* LiBiO2 (space group P4mm): HSEsol computed lowest direct bandgap 2.370 eV
* WMoSe4, sheet, on the lattice of WMoS4: PBEsol IP 5.12 eV
* trigonal GeTiO4 (space group P312), on the lattice of GeSiO4: PBE0 computed lowest direct bandgap 6.880 eV
* wurtzite aluminum arsenide: r2SCAN ρ 3.697 g cm⁻³, avg. NN distance r_NN 2.456 Å, lattice parameter a 4.005 Å, lattice constant c 6.589 Å, ⟨d⟩ from the Al site to its 4 NNs 2.459 Å [experimental value: AlAs (zincblende, F-43m): density 3.7 g/cm³ (298 K)]
* TiCrO3 (space group R32), +1% biaxial strain in the (0001) plane: SevenNet-l3i5 (machine-learned potential) strain energy 1.553 meV per atom, average in-plane normal stress (+ tensile, − compressive) 2.278 GPa
* AlP2N3 (space group Fmm2): r²SCAN+rVV10 (remark: doubtful) formation enthalpy 0.23 eV atom⁻¹
* tetragonal In2PSb (space group P-4m2): PET-OMat-S (machine-learned potential) G_H 23.63 GPa, Hill Young's modulus E_H 60.44 GPa, C11 83.96 GPa, C12 17.86 GPa, C13 35.03 GPa, C33 66.28 GPa
* tetragonal barium lead hafnium oxide (BaPbHf2O6) (space group P4/mmm), +1.8% shear strain between [100] and [001]: r2SCAN (remark: doubtful) direction-averaged hole mass m_h (harmonic mean) 1.576 m_0
* Ca2CrNiO6 (space group P4/mmm): PBEsol ρ 4.668 g cm⁻³, avg. NN distance r_NN 1.971 Å, lattice parameter a 3.746 Å, lattice constant c 7.271 Å, ⟨d⟩ from the Cr site to its 6 NNs 1.848 Å
* norsethite BaMgC2O6 (space group R-3m): PBE+D3 direction-averaged hole mass m_h (harmonic mean) 1.906 m_0
* ReNbTe4 (space group P3m1): LDA net magnetization 0.11 Bohr magnetons per atom
* orthorhombic CuSbTe2 (copper antimony ditelluride) (space group Pmn2_1): PBE+D3(BJ) ρ 7.538 g cm⁻³, avg. NN distance r_NN 2.877 Å, lattice parameter a 3.792 Å, b 13.03 Å, lattice constant c 3.926 Å, d_avg (Te site to first-shell neighbours) 2.882 Å